Simulation summary

r2SCAN meta-GGA run on Tm₆UO₁₂ (space group No. 148) finished: highest polar longitudinal frequency = 675 cm-1
r2SCAN and HSE06 run on Mg₂Al₃CrS₈ (space group No. 166) finished: highest polar longitudinal frequency = 473 cm-1
r2SCAN and r2SCAN+rVV10 run on YInSe₃ (space group No. 160) finished: highest polar longitudinal frequency = 266 cm-1
r2SCAN and PBEsol+U run on Ca₃IrO₆ (space group No. 14) finished: highest polar longitudinal frequency = 692 cm-1
r2SCAN and r2SCAN+rVV10 run on Ba3SnS4 (space group Pmm2) finished: highest polar longitudinal frequency = 262 cm-1
r2SCAN+U run on La₂ZnNiO₆ (space group No. 12) finished: highest polar longitudinal frequency = 660 cm-1
r2SCAN and HSE06 run on lammerite (copper arsenate) finished: highest polar longitudinal frequency = 882 cm-1
r2SCAN meta-GGA run on half-Heusler ScNiBi (space group No. 216) finished: highest polar longitudinal frequency = 239 cm-1